Formula; System; Theory; Remark; Marcus capture barrier (hole capture at charge -1) [eV]
4H-carborundum; (Mg_Si–Mg_Si) defect complex, h and k Si sites, moment 2 μB for q = 0 and 3 μB for q = -1, metastable structure for q = -1; HSE06; "the spin is unsure; may be a broken-symmetry spin state; such barriers missed their lab check, and real ones can be far lower"; 0.17